Computed values

We ran transition-state theory on optB88-vdW//r2SCAN+rVV10 on the reaction [C4H9S]* + Ru(EtCp)2 → EtCp* + [C4H9S]Ru(EtCp) (Ru(EtCp)2 = bis(ethylcyclopentadienyl)ruthenium) at a full inhibitor layer of butanethiol (bound by BuSH → C4H9S* + ½ H2; 5.7 per nm²), less one molecule per cell, on 0.25 ML O(hcp)/Ru(0001) in the (2×2) phase (1.76 nm² cell, gas at 10 Pa) (remark: not checked against measurements; an inhibitor lifts off the surface, over an unknown barrier; from a constrained structure, not a true saddle; the reference layer relaxed to a lower form; with estimated vibrations) and found that its log10 of the rate constant from the adsorbed state in s⁻¹ at 250 °C is -33.2. When tricarbonyl(cycloheptatriene)molybdenum adsorbed on a full inhibitor layer of butanal (bound by butanal → C4H7O* + ½ H2; 4.0 per nm²), less one molecule per cell, on bare (110) face of tungsten (1.48 nm² cell) is calculated with transition-state theory on r2SCAN+rVV10 (remark: not checked against measurements; the adsorbed molecule has taken so much charge that it has all but reacted; the inhibitors move aside, over an unknown barrier; with estimated vibrations), the Arrhenius parameter E$_a$ of molecular desorption at 250 °C is 3.44 eV, the log10(A$_{des}$ / s⁻¹) for molecular desorption at 250 °C is 21.6, the log10 of the molecular desorption rate constant in s⁻¹ at 150 °C is -19.4, the log10 of the molecular desorption rate constant in s⁻¹ at 250 °C is -11.5 and the log10 of the molecular desorption rate constant in s⁻¹ at 350 °C is -6.2. We ran r2SCAN+rVV10 on the reaction N-H* + HfCl4 → N-HfCl3* + HCl on aminated monoclinic HfO2(001), with 3.8 bridging NH2 and 3.8 bridging OH per nm² (1.06 nm² cell) (remark: the slab has a lower form) and found that its Hf–N bond length of the newly formed bond in the product is 2.06 Å. We ran r2SCAN+rVV10 on the reaction HfCp2Cl2 → Hf(C5H5)2Cl* + Cl* (HfCp2Cl2 = dichlorobis(cyclopentadienyl)hafnium) on bare (0001) face of cobalt (0.84 nm² cell) (remark: this method missed its lab check on barriers; a higher saddle may lie on the way; crowded by its periodic images; the adsorbed molecule has a nearly broken bond) and found that its activation energy from the adsorbed state is 0.12 eV. When the reaction Si-H* + RuO4 → Si-(RuO4·H)* on 2×1 reconstruction of Si(100) with one NH$_2$ and one H coadsorbed on each dimer and NH$_2$ at the same end of every dimer in a row (1.18 nm² cell, gas at 10 Pa) is calculated with transition-state theory on rev-vdW-DF2//r2SCAN+rVV10 (remark: this method missed its lab check on sticking probabilities; a lower path may exist; a lower, reacted state exists; an electron probably moves on adsorption), the lg(r$_{net}$ / s⁻¹) per site, competing pathways excluded, T = 150 °C is 4.3, the lg(r$_{net}$ / s⁻¹) per site, competing pathways excluded, T = 250 °C is 4.3, the lg(r$_{net}$ / s⁻¹) per site, competing pathways excluded, T = 350 °C is 4.2 and the lg(r$_{net}$ / s⁻¹) per site, competing pathways excluded, T = 450 °C is 4.1. We ran rev-vdW-DF2//r2SCAN+rVV10 on the reaction [C3H4F3S]* + MoCl5 → Cl* + [C3H4F3S]MoCl4 at a full inhibitor layer of CF3C2H4SH (bound by CF3C2H4SH → C3H4SF3* + ½ H2; 5.6 per nm²) on pristine TiN(100) (1.78 nm² cell) (remark: not checked against measurements; the top may be a constrained point on the way into the layer) and found that its transition-state level, with the zero of energy at the separated reactants is 3.89 eV. We ran transition-state theory on optB88-vdW//r2SCAN+rVV10 (no better than guessing on published processes) on the initial uptake of bis(ethylcyclopentadienyl)ruthenium with no inhibitor on bare Ru(0001) versus hydroxylated wurtzite ZnO(0001), with 5.6 bridging OH per nm² (precursor at 10 Pa) (remark: r2SCAN+rVV10 missed its lab check on sticking probabilities; first steps on ideal surfaces, not a film's selectivity; the limits are for a further step that takes 1 s or no time; this approach missed its lab check on selectivity; uptake on Ru(0001) may be too high; uptake on ZnO may be too high) and found that its lower bound on the base-10 logarithm of the uptake rate on Ru(0001) relative to ZnO at 250 °C is 8.4, its lower bound on the base-10 logarithm of the uptake rate on Ru(0001) relative to ZnO at 350 °C is 7.7, its upper bound on log10 of the uptake-rate ratio, Ru(0001) to ZnO, at 250 °C is 10.0 and its upper bound on log10 of the uptake-rate ratio, Ru(0001) to ZnO, at 350 °C is 9.7. We ran transition-state theory on optB88-vdW//r2SCAN+rVV10 on the reaction [C2H3O2]* + Ru(tmm)(CO)3 → [C2H3O2]Ru(tmm)(CO)2* + CO (Ru(tmm)(CO)3 = tricarbonyl(trimethylenemethane)ruthenium) at a full inhibitor layer of acetic acid (bound by AcOH + OH* → C2H3O2* + H2O; 4.1 per nm²) on a-MoO$_3$ with 4.1 OH/nm² (Mo native oxide model) (1.46 nm² cell, gas at 10 Pa) (remark: not checked against measurements; a structure isn't fully relaxed; from a constrained structure, not a true saddle; one patch of a glass that a learned potential made; the reference layer relaxed to a lower form; with estimated vibrations) and found that its log10 of the rate constant from the adsorbed state in s⁻¹ at 250 °C is -3.4.